1. MgH⁺ + NH2 + 2e⁻ channel in electron ionization of gas-phase MgH(NH2): ωB97M-V//ωB97X-D3(BJ) (remark: not checked against measurements) thermochemical threshold energy at 0 K 10.54 eV
2. (101) surface of α-cristobalite SiO2 with 4.9 Q³ silanols/nm², gain peak (mostly the bend of OH bonded to Mo) in the infrared difference spectrum (after less before, reacting groups only, field normal to the surface, 20 cm-1 line width) of the step O-MoCl4* + H2O → O-MoCl3(OH)* + HCl (earlier: MoCl5 binds at O-H and loses Cl as HCl), slab model with a cell area of 1.6 nm²: r2SCAN+rVV10 (remark: not checked against measurements; the product may have lower forms) infrared intensity gained (per cell, as that of one line of the same height) 30 km/mol
3. amorphous InGaZnO4 of low density (5.53 g/cm³), In atom (neighbours O at 2.06, 2.08, 2.10, 2.21 and 2.40 Å; nearest metal Ga at 3.00 Å; 4.39 Å from the defect) at an O vacancy holding one H (charge 0; as H on metal; the missing O was bonded to 2 In and 1 Ga; nearest metals In at 1.9 Å, Ga at 2.0 Å, In at 2.2 Å, Zn at 3.9 Å and Zn at 3.9 Å): r2SCAN (remark: a learned potential made the glass; this form is never the stable one in HSE06) net s spin on the atom (in its PAW sphere) 0.003 electrons, net p spin on the atom (in its PAW sphere) -0.001 electrons, net d spin on the atom (in its PAW sphere) 0.001 electrons
4. silicon (110) surface, fully hydrogen-terminated with one H per top Si atom, after adsorbing 1.6 HF per nm², removal of one surface atom as SiHF2(g), in-plane supercell area: 1.25 nm2: HSE06//r2SCAN+rVV10 (remark: not checked against measurements; a rebuilt layer, which a real surface needn't reach; an upper bound) removal energy (at the easiest site found, with any ligands taken from the surface) 2.84 eV
5. a (001) superlattice of rutile TiO2 and ZrO2, 3 and 1 cation planes in turn, stress-free, space group Imma: PBEsol (remark: not checked against measurements) lowest zone-center optical phonon (24-atom cell, no LO-TO splitting) 48 cm-1, highest zone-center optical phonon (24-atom cell, no LO-TO splitting) 797 cm-1
6. SiH2Cl2 on the (0001) surface of θ-TaN with a full NH layer in the positions of the next N, undissociated, 1.12 molecules/nm²: r2SCAN+rVV10 (remark: an idealized termination) deformation energy of the surface 0.01 eV, deformation energy of the adsorbate 0.00 eV, interaction energy of the deformed adsorbate and surface -0.37 eV, nonlocal dispersion term of the adsorption energy -0.27 eV, zero-point energy change on adsorption 0.01 eV, highest harmonic wavenumber of the adsorbate 2274 cm-1
7. hydroxylated (-111) surface of monoclinic HfO2 with 2.3 terminal and 2.3 bridging OH groups per nm², C atom (bonded to 3 H and C) of intact adsorbed MeCHO, adsorption density 0.76 nm⁻²: r2SCAN ΔSCF on r2SCAN+rVV10 geometries (remark: its lab check passed, but had no case like this; a bond of the surface opens) core-level C 1s binding energy (from the vacuum level of the adsorbate-free surface, calibrated to one measured line) 289.59 eV
8. diamond-cubic Ge (Fd-3m), Hg_{Ge}, μ_tot(q = -1) = 1 μB, μ_tot(q = -2) = 0 μB: DD-r2SCAN (remark: such values missed their lab check) emission width at 0 K (electron capture at charge -1) 0.06 eV, emission width at 0 K (hole capture at charge -2) 0.05 eV
9. tetragonal (P42/nmc) phase of HfO2 doped with Mg on 3.12% of cation sites, with 1.56% of the O sites vacant for charge compensation, epitaxially strained to the (111) plane of the polar phase at -1% biaxial strain, in its own lowest-energy orientation, single Hf31MgO63 SQS: r2SCAN+rVV10 (remark: this method missed its lab check; the tetragonal cell is distorted, and is tetragonal only on average) energy relative to the polar Pca21 film 50.0 meV per formula unit
10. the reaction AlH(N(CH3)3)* → AlH* + N(CH3)3* on Al/Co-terminated CoAl(110): harmonic transition-state theory on rev-vdW-DF2 (remark: this method missed its lab check on barriers; further bonds break past the saddle) log10 of the forward rate constant in s⁻¹ (200 °C) 2.3, log10 of the forward rate constant in s⁻¹ (300 °C) 4.4, log10 of the forward rate constant in s⁻¹ (400 °C) 6.0, log10 of the backward rate constant in s⁻¹ (300 °C, per site at unit coverages) 8.9
11. Ru (Fm-3m), N interstitial at the (111) intrinsic stacking fault, relative to the most stable bulk site: PBEsol on rescaled r2SCAN geometries (VASP) (remark: not checked against measurements) site energy (2.3 Å from the fault's middle, beside 6 Ru) 1.029 eV, site energy (4.3 Å from the fault's middle, beside 6 Ru) 0.101 eV
12. clean Cu(111), methoxo(methyl)bis(methylcyclopentadienyl)hafnium adsorbed on a full inhibitor layer of butanethiol (bound by BuSH → C4H9S* + ½ H2; 6.1 per nm²), less one molecule per cell,, 1.48 nm² periodic slab model: r2SCAN+rVV10 (remark: not checked against measurements) molecular adsorption energy (negative if bound) -0.66 eV
13. amorphous In-Ga-Zn-O (In:Ga:Zn = 2:1:2), O atom (bonded to 1 Ga and 3 Zn at 1.84 to 2.04 Å), quenched sample no. 3, free of defects: r2SCAN (remark: such values missed their lab check; a learned potential made the glass; the sign means little, as η is near 1) quadrupole coupling C_Q of ¹⁷O 2.16 MHz, field-gradient asymmetry η 0.98
14. an O vacancy in amorphous Ga-Zn oxide (Ga:Zn = 1:5), 150-atom sample no. 1: DD-PBE0 (remark: a learned potential made the glass; not checked against measurements; corrected for the glass's own relaxation) transition level below conduction band (+2/0, between each charge's most stable site) 0.38 eV
15. β-Ga2O3 (C2/m), Mg on Ga's site next to interstitial H, charge 0, at a 6-fold site of Ga, C1 symmetry, local vibrational mode: the 2nd highest of 2, a bend or wag of H across its bond to O: r2SCAN isotope shift of the harmonic wavenumber (D in place of the defect's H) -305.6 cm-1, harmonic H/D wavenumber ratio (D in place of the defect's H) 1.366, isotope shift of the harmonic wavenumber (¹⁸O in place of ¹⁶O at an O 0.98 Å from the defect's H) -2.3 cm-1
16. amorphous Al2O3 with 7.2 OH per nm², reaction OH* + ethanedithiol → C2H5S2* + H2O (ethanedithiol = 1,2-ethanedithiol), 1.11 nm² cell: optB88-vdW//r2SCAN+rVV10 (remark: not checked against measurements; one patch of a glass that a learned potential made; the slab has a lower form) reaction energy (from the separated reactants to the adsorbed products) -0.78 eV, reaction energy (from the separated reactants to the separated products) -0.22 eV, desorption energy of the gaseous product 0.55 eV